Computed values

Q: What does PBEsol ΔSCF on r2SCAN+rVV10 geometries give for a surface Zr atom (bonded to 6 O, and to F of the adsorbate; 1.4 Å below the adsorbate-free surface's top heavy atom; one of 2 alike) beside reacted F2 (split into 2 × F (on Zr)) on OH-terminated m-ZrO₂(-111) (4.5 bridging OH nm⁻²) (surface concentration Γ = 0.75 nm⁻²) (remark: its lab check passed, but had no case like this; its calibration, in a metal, may not carry over; other products may be lower; less sure for a transition metal in a compound)?
A: The core-level Zr 3d5/2 binding energy (from the vacuum level of the adsorbate-free surface, calibrated to one measured line) is 185.98 eV.

Q: What does PBEsol ΔSCF on r2SCAN+rVV10 geometries give for a Zr atom (in C7H13N2Zr; bonded to 2 N and 5 C, and to O of the surface) of the adsorbed product of the step O-Zr(C5H5)(NMe2)2* + NH3 → O-Zr(C5H5)(NH2)(NMe2)* + HNMe2 (earlier: ZrCp(NMe2)3 binds at O-H and loses NMe2 as HNMe2) on (101) face of alpha-cristobalite SiO₂ carrying 4.9 hydroxyls per square nanometre as single silanols (surface concentration Γ = 0.61 nm⁻²) (remark: its lab check passed, but had no case like this; its calibration, in a metal, may not carry over; the product may have lower forms; less sure for a transition metal in a compound)?
A: The core-level Zr 3d5/2 binding energy (from the vacuum level of the adsorbate-free surface, calibrated to one measured line) is 186.22 eV.

Q: What does r2SCAN ΔSCF on r2SCAN+rVV10 geometries give for a Zr atom (bonded to 4 N, and to 2 O of the surface) of intact adsorbed Zr(NMe2)4 on bare a-InGaZnO₄ surface (surface concentration Γ = 0.86 nm⁻²) (remark: its lab check passed, but had no case like this; one small patch, and a learned potential made the glass; partly dissociated, with a bond stretched by over 18%; its calibration, in a metal, may not carry over; less sure for a transition metal in a compound)?
A: The core-level Zr 3d5/2 binding energy (from the vacuum level of the adsorbate-free surface, calibrated to one measured line) is 187.41 eV.

Task: estimate the r2SCAN ΔSCF on r2SCAN+rVV10 geometries result for a Zr atom (bonded to 4 F, and to 3 O of the surface) of intact adsorbed ZrF4 on hydroxylated α-Al2O3(0001), with 15.3 bridging OH per nm² (coverage 0.73 per nm²) (remark: its lab check passed, but had no case like this; its calibration, in a metal, may not carry over; less sure for a transition metal in a compound).
Answer: core-level Zr 3d5/2 binding energy (from the vacuum level of the adsorbate-free surface, calibrated to one measured line) 186.49 eV